Task: estimate the PBEsol result for a neutral Ag vacancy in Co2AuAgSn4 (P2/m) (32-atom cell, from the pure elements).
Answer: ΔEf 0.97 eV

Task: estimate the PBEsol result for a Cd substitutional on Sn (Cd_Sn) (4-fold site) in Ca2Pt4ZnSn3 (#21) (1 of 9 replaced).
Answer: substitution energy E_sub 0.66 eV